Computed values

formula; functional; remark; result
Fm-3m PaAs(100) on I4/mmm Pt2Si(112); r²SCAN+rVV10; -; "work of interfacial separation 2.46 J/m2; shortest nearest-neighbor distance across the interface 2.50 angstrom; contact potential difference Φ(PaAs) − Φ(Pt2Si) -2.01 eV"
Mg2GeO4(110) on top of ZnGa2O4(110); r²SCAN+rVV10; -; "work of interfacial separation 4.07 J/m2; shortest nearest-neighbor distance across the interface 1.77 angstrom; interface dipole (ID) -0.420 eV"
Ge(110) on top of Ca2SiO4(100); r²SCAN+rVV10; -; "work of interfacial separation 0.576 J/m2; shortest nearest-neighbor distance across the interface 1.89 angstrom; interface dipole (ID) 2.06 eV"
R-3 MgPdF6(0001) on R-3 CaPtF6(01-12); r²SCAN+rVV10; -; "work of interfacial separation 0.292 J/m2; shortest nearest-neighbor distance across the interface 2.01 angstrom; interface dipole (ID) 0.296 eV"
tetragonal GeO2(100) on top of SiO2(110) (I-42d); r²SCAN+rVV10; -; "work of interfacial separation 0.805 J/m2; shortest nearest-neighbor distance across the interface 1.66 angstrom; interface dipole (ID) 0.0521 eV"
Pt(110) on top of rhombohedral CuAlO2(01-12); r²SCAN+rVV10; this method failed a lab check: work of separation; work of interfacial separation 1.57 J/m2
YB6(110) on top of BAs(110); r²SCAN+rVV10; this method failed a lab check: work of separation; work of interfacial separation 1.87 J/m2
Im-3m Ta(100) on I4/mmm WSi2(001); r²SCAN+rVV10; -; "work of interfacial separation 5.21 J/m2; shortest nearest-neighbor distance across the interface 2.69 angstrom; contact potential difference Φ(Ta) − Φ(WSi2) -0.345 eV"